Calculated properties

Crystal  Symmetry  Theory  Result  observed
Sc5Si2Te2  Cmce  DFT-r2SCAN  density 4.61 g/cc; energy relative to competing phases 1 meV/atom; cohesive energy E_c 4.84 eV/atom; DOS at the Fermi level 0.61 per eV per atom  -
Na5ICl4  R-3m  DFT-r2SCAN  density 2.62 g/cc; energy relative to competing phases 24 meV/atom; cohesive energy E_c 3.13 eV/atom  -
Hf3BN2  Immm  DFT-PBEsol  density 13.13 g/cc; energy relative to competing phases 39 meV/atom; DOS at the Fermi level 0.23 per eV per atom  -
beta-SrBr2  -  DFT-r2SCAN  density 4.05 g/cc; cohesive energy E_c 3.89 eV/atom  SrBr2 (P4/n): density = 4.22 g/cm³ (288 to 298 K), cohesive energy = 3.83 eV per atom (heats of formation)
TaNiB2  Pnma  DFT-r2SCAN  density 11.46 g/cc; energy relative to competing phases -49 meV/atom; cohesive energy E_c 6.92 eV/atom; DOS at the Fermi level 0.21 per eV per atom  TaNiB2 (phase not stated): density = 10.1 g/cm³
V12PbSr3O32  C2/m  r²SCAN+U  density 3.90 g/cc; energy relative to competing phases 11 meV/atom  -
ReNbTa2  Fm-3m  DFT-r2SCAN  density 15.77 g/cc; energy relative to competing phases 26 meV/atom; cohesive energy E_c 7.75 eV/atom; DOS at the Fermi level 0.76 per eV per atom  -
Co12Sc2P7  P-6  DFT-r2SCAN  density 7.08 g/cc; energy relative to competing phases 1 meV/atom; cohesive energy E_c 4.95 eV/atom; DOS at the Fermi level 0.35 per eV per atom  -
Dy4PbTe3  Cmmm  r²SCAN+rVV10  density 8.80 g/cc; energy relative to competing phases 7 meV/atom; DOS at the Fermi level 0.37 per eV per atom  -
tetragonal BiLaOS2  -  rev-vdW-DF2  density 6.23 g/cc; energy relative to competing phases 2 meV/atom  -
MgZrIn2  I4/mmm  r²SCAN+rVV10  density 6.58 g/cc; energy relative to competing phases 99 meV/atom; cohesive energy E_c 3.56 eV/atom; DOS at the Fermi level 0.48 per eV per atom  -
LaNiSn2  Cmcm  DFT-r2SCAN  density 7.67 g/cc; energy relative to competing phases -24 meV/atom; cohesive energy E_c 4.47 eV/atom; DOS at the Fermi level 0.47 per eV per atom  -
Ta2Nd5O12  C2/m  DFT-r2SCAN  density 7.50 g/cc; energy relative to competing phases 32 meV/atom; DOS at the Fermi level 0.08 per eV per atom  -
Y3S4  P6_3/m  DFT-r2SCAN  density 3.28 g/cc; energy relative to competing phases 105 meV/atom; cohesive energy E_c 5.74 eV/atom; DOS at the Fermi level 0.58 per eV per atom  -
IrNi3Dy4  Pmm2  DFT-r2SCAN  density 10.54 g/cc; energy relative to competing phases 25 meV/atom; DOS at the Fermi level 0.69 per eV per atom  -
In3Se2S2  C2/m  r²SCAN+rVV10  density 5.46 g/cc; energy relative to competing phases 30 meV/atom; cohesive energy E_c 3.47 eV/atom  -
Gd(SeO3)Cl  Pnma  DFT-r2SCAN  density 4.61 g/cc; energy relative to competing phases -49 meV/atom; cohesive energy E_c 4.89 eV/atom  -
BeGeN2  C222  DFT-r2SCAN  density 4.95 g/cc; energy relative to competing phases -157 meV/atom; cohesive energy E_c 5.07 eV/atom  -
V6YGe6  P6/mmm  DFT-r2SCAN  density 6.92 g/cc; energy relative to competing phases 0 meV/atom; cohesive energy E_c 4.73 eV/atom; DOS at the Fermi level 0.28 per eV per atom  -
chalcopyrite SnMgAs2  I-42d  r²SCAN+rVV10  density 4.44 g/cc; energy relative to competing phases -24 meV/atom; cohesive energy E_c 3.25 eV/atom  -
Pd7CdAs2  I4/mmm  DFT-r2SCAN  density 10.23 g/cc; energy relative to competing phases 13 meV/atom; cohesive energy E_c 3.94 eV/atom; DOS at the Fermi level 0.43 per eV per atom  -
Cd4HgS5  R3m  optB86b-vdW  density 5.29 g/cc; energy relative to competing phases 9 meV/atom  Cd4HgS5 (phase not stated): density = 5.492 g/cm³ (orthorhombic, X-ray density from lattice parameters)
La3Ba2Si7  Cmcm  DFT-r2SCAN  density 4.80 g/cc; energy relative to competing phases 67 meV/atom; cohesive energy E_c 4.66 eV/atom; DOS at the Fermi level 0.61 per eV per atom  -
LaGeBi  Cmcm  r²SCAN+rVV10  density 8.22 g/cc; energy relative to competing phases 26 meV/atom; cohesive energy E_c 4.46 eV/atom; DOS at the Fermi level 0.29 per eV per atom  -
GaCs3Se3  P2_1/c  r²SCAN+rVV10  density 4.52 g/cc; energy relative to competing phases -20 meV/atom; cohesive energy E_c 3.24 eV/atom  -
Y2IrO6  P21/c  DFT-r2SCAN  density 6.60 g/cc; energy relative to competing phases 38 meV/atom; cohesive energy E_c 6.07 eV/atom  -
ScNbGe  P4/nmm  DFT-r2SCAN  density 6.13 g/cc; energy relative to competing phases -28 meV/atom; cohesive energy E_c 5.50 eV/atom; DOS at the Fermi level 0.45 per eV per atom  -
WCoSmNaO6  P2_1  r²SCAN+rVV10  density 7.38 g/cc; energy relative to competing phases 6 meV/atom  -
AgZn3GaS5  P1  DFT-r2SCAN  density 4.36 g/cc; energy relative to competing phases 13 meV/atom; cohesive energy E_c 3.32 eV/atom  -
In2CuNa2  R-3m  DFT-r2SCAN  density 5.27 g/cc; energy relative to competing phases 147 meV/atom; cohesive energy E_c 2.22 eV/atom; DOS at the Fermi level 0.23 per eV per atom  -
IrNi2Hf  P4/mmm  DFT-r2SCAN  density 14.86 g/cc; energy relative to competing phases -2 meV/atom; cohesive energy E_c 6.32 eV/atom; DOS at the Fermi level 0.65 per eV per atom  -
CdRhCe  P-62m  DFT-r2SCAN  density 8.90 g/cc; energy relative to competing phases 61 meV/atom; cohesive energy E_c 4.07 eV/atom; DOS at the Fermi level 1.13 per eV per atom  -